Simulation summary

Within r2SCAN+rVV10, a C atom (in C5H2F5O2; bonded to 3 F and C) of reacted hexafluoroacetylacetone (enol) (split into C5H2F5O2 (on Al and N) and F (on Al)) on clean (10-10)-oriented AlN surface (θ = 1.08 nm⁻²) (remark: other products may be lower) is found to have a minimum bond distance r$_{min}$(C–F) of 1.30 Å, a d$_{max}$(C–F) of 1.48 Å, an internuclear distance of the carbon-carbon bond of 1.53 Å and a height above the topmost non-hydrogen atom of the adsorbate-free surface of 2.3 Å.
Within r2SCAN+rVV10, a C atom (in C5HF6O2; bonded to 3 F and C; one of 2 alike) of reacted hexafluoroacetylacetone (enol) (split into C5HF6O2 (on Y) and H (on O)) on bare bixbyite Y2O3(111) (coverage 0.52 per nm²) (remark: other products may be lower) is found to have a minimum bond distance r$_{min}$(C–F) of 1.33 Å, a d$_{max}$(C–F) of 1.36 Å, an internuclear distance of the carbon-carbon bond of 1.54 Å and a height above the topmost non-hydrogen atom of the adsorbate-free surface of 2.4 Å.
Within r2SCAN+rVV10, a C atom (bonded to 3 F, and to Si of the surface) of intact adsorbed CF3 on bare C54-TiSi2(001) (coverage 0.64 per nm²) (remark: the thin slab distorts; the surface is metastable, as it has a lower form) is found to have a minimum bond distance r$_{min}$(C–F) of 1.33 Å, a d$_{max}$(C–F) of 1.46 Å, an adsorbate–substrate bond distance d(C–Si) of 1.98 Å and a height above the topmost non-hydrogen atom of the adsorbate-free surface of 2.0 Å.